BBe2CsF2O3 (space group R32, no. 155)
functional: r2SCAN meta-GGA
constant-volume specific heat capacity at 298 K: 0.567 J/(g K)

AgBi2F12 (space group P-1, no. 2)
functional: r²SCAN+rVV10
Bi–F nearest-neighbor distance: 1.97 angstrom
Ag–F nearest-neighbor distance: 2.11 angstrom